DFT results

Calculations on HRhS2 in Pmn2_1, no. 31 (+1% biaxial strain in the (010) plane) with HSE06+D3 yield a lattice parameter a of 3.560 Å, a unit-cell parameter b of 7.716 Å, a c-axis length of 4.635 Å, a volumetric mass density of 4.383 g cm⁻³, a mean nearest-neighbor separation of 1.850 Å and a smallest first-neighbour distance of rhodium of 2.358 Å. Calculations on MgTi2Mo in P4/mmm, no. 123 with r²SCAN yield a lattice parameter a of 3.242 Å, a c-axis length of 6.746 Å, a volumetric mass density of 5.057 g cm⁻³ and a mean nearest-neighbor separation of 2.773 Å.